A sheet of Ag2RuBr6 (R-3) (1 monolayer) was studied in BEEF-vdW, where its vacuum work function equals 6.45 eV.

Within DFT (r2SCAN), a (10-10)-oriented surface of Hf6ZrTi2 (P6/mmm) (4.2 Å thick film) is found to have a vacuum work function of 3.54 eV.

A (010)-oriented surface of PtPdSi2 (Pmc21) (18.0 Å thick film) was studied in DFT-PBEsol, where its vacuum work function equals 4.83 eV.

Within DFT-PBEsol, a (100)-oriented surface of MgSc2Pt2 (P4/mbm) (11.2 Å thick film) is found to have a vacuum work function of 3.56 eV.

A (100)-oriented surface of Y3Co (Pnma) (10.3 Å thick film) was studied in MS1, where its vacuum work function equals 2.72 eV.

A (110)-oriented surface of Y5ScAl4 (P4/mmm) (10.1 Å thick film) was studied in WC, where its vacuum work function equals 2.83 eV.

A sheet of TiSTe (P2/m) (1 monolayer) was studied in r2SCAN+D3(BJ), where its vacuum work function equals 5.17 eV.

Within DFT-PBEsol, the (100) surface of LaTiGe (P4/nmm) (4.1 Å film) is found to have a vacuum work function of 2.88 eV.

A (10-10)-oriented surface of Zr2N (P-3m1) (5.6 Å thick film) was studied in hybrid DFT (HSE06), where its vacuum work function equals 3.12 eV.

Within DFT (LDA), a (110)-oriented surface of ordered LaP0.2Sb0.8 (I4/mmm) (12.7 Å thick film) is found to have a vacuum work function of 4.10 eV.

Within vdW-DF3-opt1, a (100) film of HfPtPd2 (thickness ≈ 10 Å, indexed as {110} in the underlying tetragonal cell, Ag substituted for the outermost Pd) is found to have a vacuum work function of 4.68 eV.

A (11-20)-oriented surface of Ta2NbVN4 (P-6m2) (5.8 Å thick film) was studied in DFT-PBEsol (remark: doubtful), where its vacuum work function equals 4.25 eV.

A (010) film of Sc2ZrNiAu2Al3 (about 12 Å thick ({10-10} on the underlying hexagonal axes), with Ag for the outermost Au) was studied in DFT-PBEsol, where its vacuum work function equals 3.73 eV.

Within DFT-PBEsol, a (100)-oriented surface of MnCoNi2 (I4/mmm) (6.9 Å thick film) is found to have a vacuum work function of 4.71 eV.

A (110) film of Ru2Co2NiSi10 (about 9 Å thick (on the ordered crystal's own axes), with W for the outermost Co) was studied in hybrid DFT (HSE06), where its vacuum work function equals 4.17 eV.

A (100)-oriented surface of Cs2VCl4Br2 (I4/mmm) (11.0 Å thick film) was studied in DFT (LDA), where its vacuum work function equals 5.72 eV.

A (100)-oriented surface of NiAl2 (I4/mmm) (4.0 Å thick film) was studied in mBEEF, where its vacuum work function equals 4.54 eV.

A (110)-oriented surface of Ag7In3 (C2/m) (8.1 Å thick film) was studied in WC, where its vacuum work function equals 4.16 eV.

Within DFT-PBEsol, a (110)-oriented surface of Cs2NbBr2I4 (C2/m) (13.6 Å thick film) is found to have a vacuum work function of 3.77 eV.

Within DFT (r2SCAN), a (101)-oriented surface of MgSc5Ni4 (P4/mmm) (12.4 Å thick film) is found to have a vacuum work function of 3.82 eV.

A (001) film of MoRu6 (approximately 12 Å thick, {210} in cubic notation) was studied in HISS, where its vacuum work function equals 4.21 eV.

A (10-10)-oriented surface of La2Fe3 (P-3m1) (10.5 Å thick film) was studied in DFT (r2SCAN) (remark: doubtful), where its vacuum work function equals 3.05 eV.

Within DFT (LDA), a (10-10)-oriented surface of Co3AuSn2 (P-3m1) (3.7 Å thick film) is found to have a vacuum work function of 4.45 eV.

Within optPBE-vdW, a (001)-oriented surface of rock-salt cerium antimonide (6.3 Å thick film) is found to have a vacuum work function of 3.78 eV.